When the (10-10) surface of Ba3 Po1 Se2 [P-3m1, trigonal] (slab thickness = 4.1 Å) is calculated with r2SCAN+D3(BJ)-ATM, the surface energy is 0.72 J/m².